DFT results

When an F atom (in F3S; bonded to S; F-S 1.63 Å; one of 2 alike) of reacted SF4 (split into F3S (on Ru) and F (on Ru)) on pristine Ru(0001) (surface concentration Γ = 0.99 nm⁻²) is calculated with r2SCAN+rVV10 (remark: other products may be lower), the height above the topmost non-hydrogen atom of the adsorbate-free surface is 2.9 angstrom.

When a Cl atom (bonded to Ti; Cl-Ti 2.25 Å) of intact adsorbed TiCl4 on amorphous Al2O3 with a surface fluorine density of 7.2 nm⁻² (surface concentration Γ = 0.90 nm⁻²) is calculated with r2SCAN+rVV10 (remark: one small patch, and a learned potential made the glass; the surface is metastable, as it has a lower form; partly dissociated, with a bond stretched by over 18%; a bond of the surface opens), the height above the topmost non-hydrogen atom of the adsorbate-free surface is 0.7 angstrom.